Calculated properties

InGaZnO4 (R3m) with Te on 11.1% of the Ga sites (1.4×10²¹ cm⁻³), crystal with Ga and Zn in separate layers, periodic array of neutral dopants, at the undoped r2SCAN lattice, site symmetry m, no spin-orbit coupling by LAK on r²SCAN geometries (remark: not checked against measurements; another form is close in energy, and other methods may prefer it) -> theoretical mean energy of the majority-spin Te p level in the gap relative to the VBM 1.54 eV, theoretical lowest energy of the majority-spin Te p-like state in the forbidden gap, measured from the valence-band maximum 1.49 eV, theoretical maximum energy of the majority-spin Te p-derived gap states above the VBM 1.57 eV, fractional occupation of the in-gap Te p level in the majority spin channel 100 %, share on Te of the majority-spin Te p level in the gap 50 %